MACE-MPA-0 (machine-learned potential) predicts that MgCd2ZnSe4 (space group R3m) has an elastic constant C44 of 13.36 GPa, a Poisson's ratio (Hill average) of 0.339, a longitudinal speed of sound in a polycrystal of 3.717 km/s, a transverse speed of sound in a polycrystal of 1.836 km/s and an elastic Debye temperature of 202.6 K.
MACE-MPA-0 (machine-learned potential) gives RhAu3Hf2 (space group #99) an elastic constant C44 of 67.75 GPa and a Poisson's ratio (Hill average) of 0.360.
PET-OMat-S (machine-learned potential) predicts that Al2In3PSb4 (space group #160) has an elastic constant C44 of 19.19 GPa, a Poisson's ratio (Hill average) of 0.288, a Vickers hardness (empirical estimate) of 3.259 GPa, a longitudinal speed of sound in a polycrystal of 3.898 km/s, a transverse speed of sound in a polycrystal of 2.125 km/s and an elastic Debye temperature of 222.7 K.
MACE-MPA-0 (machine-learned potential) predicts that AgAu2Mo (space group #123) has an elastic constant C44 of 55.86 GPa, a Poisson's ratio (Hill average) of 0.369, a longitudinal speed of sound in a polycrystal of 3.773 km/s, a transverse speed of sound in a polycrystal of 1.719 km/s and an elastic Debye temperature of 223.9 K.
PET-OMat-S (machine-learned potential) gives AlZnY4 (space group #123) an elastic constant C44 of 40.18 GPa, a Poisson's ratio (Hill average) of 0.273, a longitudinal speed of sound in a polycrystal of 4.235 km/s, a transverse speed of sound in a polycrystal of 2.366 km/s and an elastic Debye temperature of 262.5 K.
PBEsol gives ordered In0.8Al0.2As (space group #82) an elastic constant C44 of 37.78 GPa, a Poisson's ratio (Hill average) of 0.290, a Vickers hardness (empirical estimate) of 4.310 GPa, a longitudinal speed of sound in a polycrystal of 4.265 km/s, a transverse speed of sound in a polycrystal of 2.320 km/s and an elastic Debye temperature of 257.0 K.
PBEsol gives LuK2RbBr6 (space group #146) an elastic constant C44 of 6.05 GPa, a Poisson's ratio (Hill average) of 0.351, a longitudinal speed of sound in a polycrystal of 2.342 km/s, a transverse speed of sound in a polycrystal of 1.123 km/s and an elastic Debye temperature of 111.8 K.
MACE-MPA-0 (machine-learned potential) gives CaCoRuGe2 (space group I-4m2) an elastic constant C44 of 48.08 GPa, a Poisson's ratio (Hill average) of 0.283, a longitudinal speed of sound in a polycrystal of 4.903 km/s, a transverse speed of sound in a polycrystal of 2.699 km/s and an elastic Debye temperature of 344.3 K.